HSE06@PBE predicts that a nanosheet of BiSbTe3 (space group #160) (1-layer slab) (remark: doubtful) has an ionization potential of 5.22 eV. DFT-PBEsol gives a (100)-oriented BVS4 surface (space group #82) (10.1 Å slab) a surface energy of 0.26 J/m2. DFT-PBEsol predicts that the (100) surface of Sr2TiSnO6 (space group I4/m) (5.7 Å film) has an electron affinity of 2.56 eV. When bulk Tl3AsSe3 (R3m) is measured, the band gap is 1.3 eV. HSE06@PBE predicts that the (11-20) facet of thallium arsenic selenide (Tl3AsSe3) (space group #160) (4.9 Å slab) has a computed band gap of 2.37 eV. DFT (LDA) gives CsAu3S2 (space group P-3m1) an electron effective mass of 0.38 m_e. HSEsol predicts that a (10-10)-oriented Zn3SSe2 surface (space group #186) (3.4 Å slab) has a computed smallest direct gap of 3.331 eV. DFT-PBE predicts that NiCu2 (space group #139) has a computed band gap of 0.00 eV. DFT-PBE gives neutral P on the As site (next to 4 Al) in GaAl2PAs2 (space group #156) (supercell size: 24 atoms, reference: pure elements) a formation energy of -0.28 eV.